Calculated properties

Compound  Space group  System  Method  Remark  Result
Ga8P7As  #146  -  DFT-r2SCAN  -  lattice parameter along the a axis 9.511 Å; lattice constant c 11.64 Å
HCoO2  R-3m  -  r2SCAN+rVV10  -  formation energy per atom -1.29 eV/atom
Ba2YB2O6Cl  #11  Lu atom occupying an Y lattice site, 1 in 4  DFT-r2SCAN  -  substitution energy 0.17 eV
lanthanum yttrium copper oxide (La2YCu3O6)  #12  (110) facet, 10.8 Å film  DFT-r2SCAN  doubtful: it includes the strain energy of another functional's geometry  surface energy 0.80 J/m^2
ZrTeSe4  P2/m  sheet, 1 layer  DFT-r2SCAN  doubtful: it includes the strain energy of another functional's geometry  formation energy per atom -0.75 eV/atom
Pd5CuSe8  I-4m2  neutral Cu-on-Pd antisite (6-fold site), 28-atom cell  r2SCAN+D3(BJ)-ATM  -  electronic density of states near the Fermi level (within about 0.4 eV) 0.503 states/eV per atom
Ca2FeReO6  P21/c  (010) surface, 5.5 Å film  PET-OMat-S (machine-learned potential)  -  surface energy 0.75 J/m^2
HgAsP  #160  -  DFT-r2SCAN  -  K0 25 GPa